Calculated properties

| crystal | space group | functional | density ρ [g/cm^3] | cohesive energy [eV/atom] | electronic DOS g(EF) [per eV per atom] |
|---|---|---|---|---|---|
| Os3Be8B6 | Cm | r2SCAN meta-GGA | 8.57 | 5.50 | 0.15 |